Simulation summary

Calculations on the reaction Ru(tmm)(CO)3 → Ru(tmm)(CO)2* + CO* (Ru(tmm)(CO)3 = tricarbonyl(trimethylenemethane)ruthenium) at a full inhibitor layer of benzaldehyde (bound by benzaldehyde → benzaldehyde*; 2.2 per nm²), less one molecule per cell, on bare TiN(100) (1.78 nm² cell, gas at 10 Pa) with transition-state theory on rev-vdW-DF2//r2SCAN+rVV10 (remark: not checked against measurements; a higher saddle may lie on the way; from a constrained structure, not a true saddle; with estimated vibrations) yield an activation energy for reaction out of the adsorbed state from the Arrhenius equation at 250 °C of 0.84 eV, a log10 of the rate constant from the adsorbed state in s⁻¹ at 250 °C of 5.0, a log10 of the rate constant of the reverse reaction in s⁻¹ at 250 °C of 7.0 and a lg(rf / s⁻¹) per site, reverse reaction excluded, T = 250 °C of -2.9.

Calculations on the reaction [C6H6O3P]* + Ru(tmm)(CO)3 → [C6H6O3P]Ru(tmm)(CO)2* + CO (Ru(tmm)(CO)3 = tricarbonyl(trimethylenemethane)ruthenium) at a full inhibitor layer of phenylphosphonic acid (bound by PhPO3H2 + OH* → PC6H6O3* + H2O; 3.4 per nm²), less one molecule per cell, on OH-terminated amorphous SiO₂ (4.1 OH nm⁻²) (10 Pa gas pressure, 1.45 nm² cell) with transition-state theory on r2SCAN+rVV10 (remark: not checked against measurements; an unconfirmed saddle; one patch of a glass that a learned potential made; the slab has a lower form; with estimated vibrations) yield an activation energy for reaction out of the adsorbed state from the Arrhenius equation at 250 °C of 1.70 eV, a log10 of the prefactor of the reaction from the adsorbed state in s⁻¹ at 250 °C of 13.2, a log10 of the rate constant from the adsorbed state in s⁻¹ at 250 °C of -3.2, a log10 of the rate constant of the reverse reaction in s⁻¹ at 250 °C of 8.9 and a log10 of the reactive sticking coefficient at 250 °C of -14.0.

With transition-state theory on ωB97M-V//r2SCAN+rVV10, we obtain for the reaction [C4H9S]* + HfCpCl3 → Cl* + [C4H9S]Hf(C5H5)Cl2 (HfCpCl3 = trichloro(cyclopentadienyl)hafnium) at a full inhibitor layer of butanethiol (bound by BuSH + OH* → C4H9S* + H2O; 3.3 per nm²) on OH-terminated amorphous HfO₂ (6.7 OH nm⁻²) (10 Pa gas pressure, 1.19 nm² cell) (remark: not checked against measurements; from a constrained structure, not a true saddle; one patch of a glass that a learned potential made; the constraint may raise the top; the products lie above the transition state; with estimated vibrations) an activation energy for reaction out of the adsorbed state from the Arrhenius equation at 250 °C of 1.13 eV, a log10 of the rate constant from the adsorbed state in s⁻¹ at 250 °C of 2.2 and a log10 of the reactive sticking coefficient at 250 °C of -1.6.

With transition-state theory on r2SCAN+rVV10, we obtain for the reaction Hf(OtBu)4 → C16H35HfO4* + H* (by C-H scission; Hf(OtBu)4 = tetrakis(tert-butoxo)hafnium) at a full inhibitor layer of butanethiol (bound by BuSH → C4H9S* + ½ H2; 6.1 per nm²), less one molecule per cell, on clean (110) surface of tungsten (10 Pa gas pressure, 1.48 nm² cell) (remark: not checked against measurements; the reference layer relaxed to a lower form; with estimated vibrations) an activation energy for reaction out of the adsorbed state from the Arrhenius equation at 250 °C of 2.55 eV, a log10 of the prefactor of the reaction from the adsorbed state in s⁻¹ at 250 °C of 9.7, a log10 of the rate constant from the adsorbed state in s⁻¹ at 250 °C of -14.9, a log10 of the rate constant of the reverse reaction in s⁻¹ at 250 °C of 7.3 and a log10 of the reactive sticking coefficient at 250 °C of -27.8.

With transition-state theory on r2SCAN+rVV10, we obtain for the reaction Ru(acac)2(CO)2 → Ru(acac)2(CO)* + CO* (Ru(acac)2(CO)2 = bis(acetylacetonato)dicarbonylruthenium) at a full inhibitor layer of acetylacetone (enol) (bound by Hacac → C5H7O2* + ½ H2; 2.5 per nm²) on clean (0001) surface of ruthenium (10 Pa gas pressure, 1.57 nm² cell) (remark: not checked against measurements; a higher saddle may lie on the way; from a constrained structure, not a true saddle; with estimated vibrations) an activation energy for reaction out of the adsorbed state from the Arrhenius equation at 250 °C of 1.48 eV, a log10 of the prefactor of the reaction from the adsorbed state in s⁻¹ at 250 °C of 13.1, a log10 of the rate constant from the adsorbed state in s⁻¹ at 250 °C of -1.1 and a lg(rf / s⁻¹) per site, reverse reaction excluded, T = 250 °C of -4.9.

With transition-state theory on rev-vdW-DF2//r2SCAN+rVV10, we obtain for the reaction [C2H3O2]* + Ru(PhEt)(Et-chd) → [C2H3O2]Ru(PhEt)* + Et-chd (Ru(PhEt)(Et-chd) = (1-ethyl-1,4-cyclohexadiene)(ethylbenzene)ruthenium) at a full inhibitor layer of acetic acid (bound by AcOH → C2H3O2* + ½ H2; 6.7 per nm²) on bare Cu(111) (1.48 nm² cell, gas at 10 Pa) (remark: not checked against measurements; from a constrained structure, not a true saddle; the true top may be higher; with estimated vibrations) an activation energy for reaction out of the adsorbed state from the Arrhenius equation at 250 °C of 2.06 eV, a log10 of the rate constant from the adsorbed state in s⁻¹ at 250 °C of -4.0 and a log10 of the reactive sticking coefficient at 250 °C of -19.4.

Calculations on the reaction Ru(tmm)(CO)3 → Ru(tmm)(CO)2* + CO (Ru(tmm)(CO)3 = tricarbonyl(trimethylenemethane)ruthenium) at a full inhibitor layer of (dimethylamino)trimethylsilane (bound by SiMe3(NMe2) + H* → SiC3H9* + C2H7N; 3.4 per nm²) on silicon (100)-(2×1) surface in which every dimer carries one OH group and one hydrogen atom (OH always on the same side of the row) (10 Pa gas pressure, 1.18 nm² cell) with transition-state theory on rev-vdW-DF2//r2SCAN+rVV10 (remark: not checked against measurements; a surface atom is drawn up, over an unknown barrier; from a constrained structure, not a true saddle; its electronic state is in doubt; other bonds change too; with estimated vibrations) yield an activation energy for reaction out of the adsorbed state from the Arrhenius equation at 250 °C of 5.22 eV, a log10 of the rate constant from the adsorbed state in s⁻¹ at 250 °C of -37.1 and a log10 of the reactive sticking coefficient at 250 °C of -52.4.

Calculations on the reaction Ge-H* + Hf(NMe2)4 → Ge-Hf(NMe2)3* + HNMe2 (Hf(NMe2)4 = tetrakis(dimethylamido)hafnium) on Ge(100)-(2×1) with H-Ge-Ge-H surface dimers (one H per dimer atom) (10 Pa gas pressure, 1.28 nm² cell) with transition-state theory on rev-vdW-DF2//r2SCAN+rVV10 (remark: this method missed its lab check on sticking probabilities) yield an activation energy for reaction out of the adsorbed state from the Arrhenius equation at 250 °C of 0.21 eV, a log10 of the rate constant from the adsorbed state in s⁻¹ at 250 °C of 10.6, a log10 of the rate constant of the reverse reaction in s⁻¹ at 250 °C of 11.7 and a log10 of the reactive sticking coefficient at 250 °C of -3.6.